With hybrid DFT (HSE06), we obtain for substitutional silver on the magnesium site in B$_4$Mg (Pnma) (1 in 8) a calculated max. energy gap near E$_F$ of 0.430 eV and a calculated E$_{LUMO}$ − E$_{HOMO}$ of 0.000 eV.